First-principles data

r2SCAN meta-GGA predicts that a self-trapped electron in Ti3O3N2 in Cmcm (remark: no self-trapped carrier was found) has an energy gain upon self-trapping of 0.00 eV.